First-principles data

1. BaSe2O5 (C2/c): HSE06+D3 theoretical smallest direct gap 4.634 eV
2. In4AlAs3Sb2 (R3m), (11-20) surface, 8.7 Å film: HSE12 theoretical smallest direct gap 1.686 eV
3. Pt4S3Se5 (Cm), sheet, 1 layer: HSE06+D3 theoretical smallest direct gap 2.187 eV
4. 1T-CaI2, 2D form, 4 layers: LDA theoretical smallest direct gap 4.034 eV
5. Bi5Sb7 (Cm), (010) surface, 19.9 Å film: HSE06 theoretical smallest direct gap 0.551 eV
6. AgBSe2 (I-42d), (110) surface, 4.0 Å film: HSE06 theoretical smallest direct gap 3.125 eV
7. Rb2PtAs2 (Cmcm): HISS theoretical smallest direct gap 1.666 eV
8. Ag2SnSSe2 (Cmc21), (010) surface, 3.6 Å film: r2SCAN+rVV10 theoretical smallest direct gap 1.183 eV